Computed values

## α-quartz SiO2 (#154), Hf(Si)-F(O) pair, 0 charge state, S = 1/2, symmetry close to C1
r²SCAN on HSE06 geometries results
remark: this charge is never the stable one
spin population summed over all F atoms: 0.13 electrons
spin population summed over all Hf atoms: 0.15 electrons
spin population summed over all O atoms: 0.24 electrons
spin population summed over all Si atoms: 0.48 electrons

## ordered Hf0.5Zr0.5O2 (#7), W(Hf)-F(O) pair, polar orthorhombic phase, Hf and Zr in alternate (001) planes, charge -1, spin 1, on the O site with 2 Hf and 1 Zr at a mean 2.11 Å, about C1 symmetry
HSE results
spin population summed over all F atoms: 0.04 electrons
spin population summed over all Hf atoms: 0.04 electrons
spin population summed over all O atoms: 0.38 electrons
spin population summed over all W atoms: 1.58 electrons
spin population summed over all Zr atoms: -0.05 electrons

## hafnon (HfSiO4), Ti(Hf)-F(O) pair, charge q = -1, electron spin 1, symmetry ≈ Cs
HSE results
spin population summed over all F atoms: 0.03 electrons
spin population summed over all Hf atoms: 0.02 electrons
spin population summed over all O atoms: 0.19 electrons
spin population summed over all Si atoms: 0.02 electrons
spin population summed over all Ti atoms: 1.74 electrons

## monoclinic HfO2 (P21/c), Nb on Hf's site next to interstitial F, charge +1, spin 1/2, about C1 symmetry
HSE results
spin population summed over all F atoms: 0.09 electrons
spin population summed over all Hf atoms: -0.02 electrons
spin population summed over all Nb atoms: 0.00 electrons
spin population summed over all O atoms: 0.93 electrons

## GaN, F(i)-Mn(Ga) pair, charge state +2, total spin 1/2, point group approx. Cs
r²SCAN on HSE06 geometries results
remark: may be spin-contaminated
spin population summed over all F atoms: -0.04 electrons
spin population summed over all Ga atoms: 0.05 electrons
spin population summed over all Mn atoms: 1.32 electrons
spin population summed over all N atoms: -0.34 electrons

## tetragonal SrTiO3 (I4/mcm), F on O's site next to Mg on Ti's site, charge 0, spin 1/2, on the O site with 4 Sr and 2 Ti at a mean 2.49 Å, about C1 symmetry
HSE results
remark: this charge is never the stable one; some of the distortion may be the host's own
spin population summed over all F atoms: 0.00 electrons
spin population summed over all Mg atoms: 0.00 electrons
spin population summed over all O atoms: 1.06 electrons
spin population summed over all Sr atoms: -0.01 electrons
spin population summed over all Ti atoms: -0.05 electrons

## baddeleyite (ZrO2), Ti(Zr)-F(O) pair, defect charge -1, spin quantum number 1, O lattice site coordinated to 3 Zr, ⟨d⟩ = 2.09 Å, point symmetry approx. C1
PBEsol on HSE06 geometries results
spin population summed over all F atoms: 0.02 electrons
spin population summed over all O atoms: 0.31 electrons
spin population summed over all Ti atoms: 1.33 electrons
spin population summed over all Zr atoms: 0.34 electrons